Computed values

* cubic perovskite RbCoF3: RPBE (remark: the highest polar mode's) Γ-point TO mode frequency 279 cm-1